Computed values

## Nb2WSi6 (C222, #21)
PBEsol+DMFT results
largest lasting moment of a d shell in the paramagnet: 0.083 μB
largest instantaneous moment of a d shell: 1.708 μB
mass enhancement of the quasiparticles: 1.047

## Ru4Al9In3 (P2/m)
PBEsol+DMFT results
largest lasting moment of a d shell in the paramagnet: 0.056 μB
largest instantaneous moment of a d shell: 1.375 μB
mass enhancement of the quasiparticles: 1.056

## Y2CoRu3P4 (C222, #21), (001) biaxial strain, ε = +1%
PBEsol+DMFT results
largest lasting moment of a d shell in the paramagnet: 0.345 μB
largest instantaneous moment of a d shell: 1.446 μB
mass enhancement of the quasiparticles: 1.319

## Mn6Bi3SeS2 (C2/m, #12)
PBEsol+DMFT results
largest lasting moment of a d shell in the paramagnet: 4.058 μB
largest instantaneous moment of a d shell: 4.131 μB

## HfNbTi2C4 (P2/m, #10)
PBEsol+DMFT results
largest lasting moment of a d shell in the paramagnet: 0.056 μB
largest instantaneous moment of a d shell: 1.638 μB
mass enhancement of the quasiparticles: 1.045

## ZrTi2O (Cmmm, #65)
PBEsol+DMFT results
largest lasting moment of a d shell in the paramagnet: 0.101 μB
largest instantaneous moment of a d shell: 1.595 μB
mass enhancement of the quasiparticles: 1.144

## LuNbAl4 (F-43m)
PBEsol+DMFT results
largest lasting moment of a d shell in the paramagnet: 0.060 μB
largest instantaneous moment of a d shell: 1.753 μB
mass enhancement of the quasiparticles: 1.089

## TaNi (P4/nmm, #129)
PBEsol+DMFT results
largest lasting moment of a d shell in the paramagnet: 0.044 μB
largest instantaneous moment of a d shell: 1.041 μB
mass enhancement of the quasiparticles: 1.105

## YCr2Ga2C (P4/mmm)
PBEsol+DMFT results
largest lasting moment of a d shell in the paramagnet: 0.924 μB
largest instantaneous moment of a d shell: 2.158 μB
mass enhancement of the quasiparticles: 2.052

## Ti3ZnO (P63/mmc, #194)
PBEsol+DMFT results
largest lasting moment of a d shell in the paramagnet: 0.234 μB
largest instantaneous moment of a d shell: 1.651 μB
mass enhancement of the quasiparticles: 1.333

## MoSiC2 (Pmn21, #31)
PBEsol+DMFT results
largest lasting moment of a d shell in the paramagnet: 0.278 μB
largest instantaneous moment of a d shell: 1.765 μB
mass enhancement of the quasiparticles: 1.180

## VS2 (R-3m, #166), constrained to the NbS2 lattice
PBEsol+DMFT results
largest lasting moment of a d shell in the paramagnet: 0.639 μB
largest instantaneous moment of a d shell: 1.862 μB
mass enhancement of the quasiparticles: 1.595

## Y3Ru2Ni (P4/mmm, #123), (110) biaxial strain, ε = +1%
PBEsol+DMFT results
largest lasting moment of a d shell in the paramagnet: 0.080 μB
largest instantaneous moment of a d shell: 1.441 μB
mass enhancement of the quasiparticles: 1.131

## CrHfAs2 (P-3m1, #164), (0001) biaxial strain, ε = -1%
PBEsol+DMFT results
largest lasting moment of a d shell in the paramagnet: 3.242 μB
largest instantaneous moment of a d shell: 3.500 μB

## Co3RhFe2Ga2 (Fmmm, #69)
PBEsol+DMFT results
largest lasting moment of a d shell in the paramagnet: 2.622 μB
largest instantaneous moment of a d shell: 2.815 μB

## L21 NbRu2Al
PBEsol+DMFT results
largest lasting moment of a d shell in the paramagnet: 0.054 μB
largest instantaneous moment of a d shell: 1.650 μB

## Cs3CuF6 (P-1, #2), 2 GPa
PBEsol+DMFT results
largest lasting moment of a d shell in the paramagnet: 1.799 μB
largest instantaneous moment of a d shell: 1.846 μB

## Ti4N (Pm-3m)
PBEsol+DMFT results
largest lasting moment of a d shell in the paramagnet: 0.353 μB
largest instantaneous moment of a d shell: 1.716 μB
mass enhancement of the quasiparticles: 1.272

## Pd2AsTe (P-6m2, #187)
PBEsol+DMFT results
largest lasting moment of a d shell in the paramagnet: 0.025 μB
largest instantaneous moment of a d shell: 0.781 μB
mass enhancement of the quasiparticles: 1.030

## TiAl5 (C2/m, #12)
PBEsol+DMFT results
largest lasting moment of a d shell in the paramagnet: 0.332 μB
largest instantaneous moment of a d shell: 1.702 μB
mass enhancement of the quasiparticles: 1.169

## ZrRu2Si2 (I4/mmm, #139)
PBEsol+DMFT results
largest lasting moment of a d shell in the paramagnet: 0.020 μB
largest instantaneous moment of a d shell: 1.417 μB
mass enhancement of the quasiparticles: 1.069

## CaPd2AsP3 (Imm2, #44)
PBEsol+DMFT results
largest lasting moment of a d shell in the paramagnet: 0.009 μB
largest instantaneous moment of a d shell: 0.710 μB
mass enhancement of the quasiparticles: 1.015

## Cr3Si-type Mo3Sn
PBEsol+DMFT results
largest lasting moment of a d shell in the paramagnet: 0.070 μB
largest instantaneous moment of a d shell: 1.768 μB
mass enhancement of the quasiparticles: 1.120

## MoI3 (C2/m)
PBEsol+DMFT results
largest lasting moment of a d shell in the paramagnet: 2.903 μB
largest instantaneous moment of a d shell: 3.129 μB